Calculated properties

crystal; space group; system; method; result
Cr3Mn8Si8; Pnma; -; r²SCAN; enthalpy of formation -0.29 eV/atom
cubic perovskite strontium ferrate(IV); -; (100) slab; r²SCAN; E_surf 1.19 J/m2
ZrAgCsTe3; Cmc2_1; -; HSE06; calculated energy gap 0.79 eV
calcite-type FeBO3; R-3c; -; HSE06; calculated energy gap 3.69 eV
As2S3O12; P2_1/c; -; HSE06+D3; calculated energy gap 6.56 eV
ZrHf7O16(11-3); P-1; -; r²SCAN; ionization potential (IP) 6.84 eV
Ag3SbO4; P4_1; -; r²SCAN; atomic volume 13.9 Å^3/atom
BeK4P2; R-3m; -; r²SCAN+rVV10; enthalpy of formation -0.51 eV/atom
CdAg2GeSe4; I-4; temperature: 600, bands: hse06, carriers: electrons, doping: 19; AMSET without the carriers' screening of phonons (r²SCAN's bands fitted to HSE06's, with spin-orbit coupling); AMSET thermopower at n = 10¹⁹ cm⁻³ and T = 600 K -142 μV/K
Cu2SiS3; Cmc2_1; temperature: 600, carriers: electrons, doping: 19; r²SCAN; "AMSET-calculated n-type mobility at 600 K along the axis with the second-highest mobility 36 cm²/(V s); polar optical phonon (POP) fraction of intrinsic electron scattering at 600 K 83 %; inverse electron lifetime due to polar phonons in the impurity-free crystal at 600 K 51.8 per ps; μ_n from AMSET at 600 K and 10¹⁹ electrons/cm³ 25 cm²/(V s); electrical conductivity at an electron concentration of 10¹⁹ cm⁻³ and 600 K (AMSET) 40 S/cm; (S²σ)_max along the best-performing axis (n-type, T = 600 K, AMSET) 24.2 μW/(cm K²)"
PbSrO2; C2/c; -; r²SCAN0; atomic volume 17.6 Å^3/atom
orthorhombic perovskite cadmium hafnate; -; -; r²SCAN; optical dielectric constant calculated with r2SCAN 4.70